Computed values

[Meep, on r2SCAN] Ga1 Ge1 Mn2 Ru4 (space group No. 166): WGP ER (λ = 248 nm) = 25.1 dB, transmittance of the wire-grid polariser at a wavelength of 248 nm = 50 %
[Boltzmann equation in the hybrid HSE06, with Te's mass set to 79] As1 Cu1 Ge1 Te1 (space group No. 160), temperature: 300, mass of: Te, mass: 79.0: mean relative phonon linewidth at 300 K (BTE, HSE06, one element's mass changed) = 1.25 %, coherence fraction κC/κL at 300 K (HSE06 phonon BTE, one element's mass changed) = 0.50 %, Γ_4ph/Γ_total of heat-carrying modes (300 K, BTE, HSE06, modified mass for one element) = 10.7 %, κL-weighted median phonon MFP at 300 K (HSE06 BTE, one element's atomic mass modified) = 70.8 nm
[r2SCAN] Ca2Cu3Si5 (space group Pm): atomic volume = 16.4 Å3/atom
[r2SCAN] Ba2 La1 O6 Sb1 (space group No. 148): atomic volume = 16.2 Å3/atom
[r2SCAN] ScAuGe (space group P63mc), (10-11) surface: E_surf = 1.37 J/m2
[r2SCAN+rVV10] Ca1 I2 (space group No. 164): BTE-calculated LTC along the a axis at 300 K using r2SCAN = 3.04 W/mK, κ_lat,b (300 K, BTE, r2SCAN) = 3.04 W/mK, lattice thermal conductivity along [001] at 300 K obtained by solving the BTE with r2SCAN force constants = 0.72 W/mK, MFP below which phonons contribute 50% of κ_lat at 300 K (r²SCAN, BTE) = 17.8 nm, average LTC at 300 K excluding isotope scattering, from r2SCAN Boltzmann transport calculations = 2.28 W/mK, τ_4ph⁻¹/τ_tot⁻¹ for heat-carrying modes (r2SCAN-BTE, T = 300 K) = 16.7 %
[r2SCAN] (201)-oriented N5 Zr8 surface (space group No. 115): E_surf = 2.01 J/m2
[r2SCAN] (01-12)-oriented F6 Mg1 W1 surface (space group No. 148): ionisation energy = 5.40 eV
[r2SCAN] In2 Mg3 Se6 (space group No. 146): lattice thermal conductivity along the most conductive direction at 300 K (BTE, r2SCAN) = 4.20 W/mK
[r2SCAN] H1 O1 Sc6 (space group No. 163): formation energy per atom = -0.90 eV atom⁻¹
[r2SCAN, for the best-conducting or the mean polarisation] Hf1 Sb1 (space group No. 63) (remark: above a zero of ε1 at 0.38 eV that is too damped to count): energy of the first plasmon for the polarisation of highest conductivity or averaged over polarisations = 17.78 eV
[r2SCAN+DMFT at 600 K with J = 0.4 eV and a fixed double counting, paramagnetic, with an assumed rate for phonons] Fe1 Ge1 Hf1 (space group No. 189), j: 0.4, double counting: fixed, bands: r2scan, kelvin: 600 (remark: with mostly assumed scattering): electrical resistivity ρ of the paramagnetic phase at 600 K from DMFT = 128 μΩ-cm
[r2SCAN+rVV10] (201)-oriented Mn1 S2 Sr1 surface (space group No. 62): E_surf = 0.74 J/m2
[AMSET without the carriers' screening of phonons (r2SCAN's bands fitted to HSE06's, with spin-orbit coupling)] ordered BeSnAs0.5P1.5 (space group No. 5): μp from AMSET at 600 K and 10¹⁹ holes/cm³ = 78 cm2/V·s
[r2SCAN] B4 Co5 Y2 (space group No. 69): net magnetic moment μ = 0.04 μB/atom
[r2SCAN+rVV10] (111)-oriented Cs3 I6 Lu1 surface (space group No. 5) (remark: perhaps lowered by a distortion): E_surf = 0.19 J/m2
[r2SCAN] (311)-oriented double perovskite Ba2TmNbO6 surface: E_surf = 1.36 J/m2
[r2SCAN] (130)-oriented Cl4 Na2 Sr1 surface (space group No. 63): E_surf = 0.27 J/m2
[r2SCAN] Ni1 Y2 Zn1 (space group No. 38): formation energy per atom = -0.34 eV atom⁻¹
[r2SCAN] Mg3Ga2Se6 (space group C2): formation energy per atom = -1.10 eV atom⁻¹
[r2SCAN] pyrite-type NiSe2 (space group No. 205): bulk elastic modulus = 77 GPa
[Boltzmann equation in the hybrid HSE06] ordered Cd0.5Zn0.5SnAs2 (space group No. 82), temperature: 300 (remark: k-mesh untested): mean phonon thermal conductivity at 300 K from Boltzmann transport with the HSE06 hybrid functional = 11.10 W/mK, κL along the lowest-κ direction at 300 K (HSE06, BTE) = 11.01 W/mK, max/min LTC anisotropy at 300 K (DFT-HSE06 + BTE) = 1.02
[Boltzmann equation in r2SCAN] Li1 Lu1 S2 (space group No. 166): average frequency-normalised phonon broadening at 300 K at the r2SCAN level = 8.6 %
[DD-r2SCANH with spin-orbit coupling] Cu1 Ga1 Mg1 Te3 (space group No. 8): calculated bandgap energy = 1.13 eV